α-cristobalite SiO₂(101) slab with 4.9 single Si–OH groups per square nanometer of surface, reaction Sn-O-H* + Zr(NMe2)4 → Sn-O-Zr(NMe2)3* + HNMe2 (next cycle's ligand exchange; following O-H* + SnCl4 → O-SnCl3* + HCl and then O-SnCl3* + H2O → O-SnCl2(OH)* + HCl and then O-SnCl2(OH)* + H2O → O-SnCl(OH)2* + HCl and then O-SnCl(OH)2* + H2O → O-Sn(OH)3* + HCl; the grafted Sn is bonded to one O and one OH of the surface), 1.63 nm² supercell | r2SCAN+rVV10 (remark: this method missed its lab check on barriers; no saddle was found; the barrier from the intact adsorbed state is unknown; the starting surface has a lower form) | forward energy barrier from the beginning of the minimum-energy path 0.00 eV | overall activation energy (maximum energy increase from any state to any later state, including desorption) 1.24 eV
Sb-doped anatase TiO₂ (4 Sb on Ti sites and 1 Ti vacancy per 16 formula units), lowest-energy configuration found, zero stress, space group P1, axes of the ideal anatase cell with a ≤ b | PBEsol on r2SCAN+rVV10 geometries (remark: this method missed its lab check) | optical dielectric constant ε_opt (E ∥ a) 5.64 | b-axis optical permittivity 5.59 | high-frequency dielectric constant along c 5.42
amorphous oxide with a metal composition of In:Ga:Zn = 1:1:4, Zn atom (neighbours O at 1.89, 2.01 and 2.46 Å; nearest metal Zn at 2.87 Å; 1.51 Å from the defect) with the most spin in its sphere at an O vacancy with one H 2.2 Å away (charge 0; as H on metal; the missing O was bonded to 4 Zn; the metals nearest to the vacant site are Zn at 1.5 Å, Zn at 2.3 Å, Zn at 2.9 Å, Zn at 3.1 Å and Zn at 3.2 Å) | r2SCAN meta-GGA (remark: not checked against measurements; a learned potential made the glass; it may ionize in a larger cell; the isotropic part lacks core polarization; this form is never the stable one in HSE06) | zinc-67 isotropic hyperfine constant 564 MHz | principal value of A(⁶⁷Zn) with the smallest magnitude 554 MHz | principal value of A(⁶⁷Zn) with the second-largest magnitude 556 MHz | zinc-67 principal hyperfine parameter A of largest magnitude 582 MHz
gaseous ZnMe(nBu), name: butyl(methyl)zinc | G0W0@ωB97X-D3(BJ)//ωB97X-D3(BJ) (remark: not checked against measurements) | IE of occupied level 14, numbered from the top with degenerate levels merged 20.4 eV | IE of occupied level 15, numbered from the top with degenerate levels merged 21.6 eV | IE of occupied level 16, numbered from the top with degenerate levels merged 22.9 eV | IE of occupied level 17, numbered from the top with degenerate levels merged 25.0 eV
wurtzite GaN in P63mc, Ca on Ga's site next to a vacancy of N, charge +1, spin 1/2, about Cs symmetry, nucleus: Ga with 4 N at 1.92 to 1.99 Å, 5.31 Å from the atom with the most spin, mean of 2 alike | HSE06 hybrid DFT (remark: rough, as it's sensitive to the k-mesh; the isotropic part lacks core polarization) | ⁶⁹Ga isotropic hyperfine coupling 21.0 MHz | ⁶⁹Ga anisotropic hyperfine parameter b (A∥ = a + 2b) 1.52 MHz
a single Cu adatom on Al(111) with Ru in a quarter of its top layer | r2SCAN+rVV10 (remark: the adatom is metastable, as it's lower once it enters or rearranges the surface; the adatom is partly embedded, or the surface buckles under it; the added element's arrangement is assumed) | nearest-neighbour distance to Al at the preferred adsorption site 2.35 angstrom | height h at the preferred adsorption site, above the top atom of the clean surface 0.59 angstrom | size of the adatom's Hirshfeld spin moment at its lowest-energy binding site 0.00 Bohr magnetons
Nb₃Al in Pm3̄n, free-standing [110] NW (diameter 0.46 nm), wire stoichiometry Al₂Nb₅, 7 atoms in the 1D unit cell | PBEsol on rescaled r2SCAN geometries (remark: this method missed its lab check on elements' work functions) | Φ 3.90 eV
Si₃H₈ on Si-terminated Mo₃Si(110) with a preadsorbed N(CH₃)₂ density of 3.7 × 10¹⁴ cm⁻², surface cell area 1.35 nm² | rev-vdW-DF2 (remark: this method missed its lab check on clean surfaces; the layer rearranges into a higher form than its reference, and a lower one may exist; an adsorbate has partly split; it may split as it lands; the search may have missed a lower arrangement of the layer) | shift in adsorption energy vs. the clean surface (positive if weaker) 0.64 eV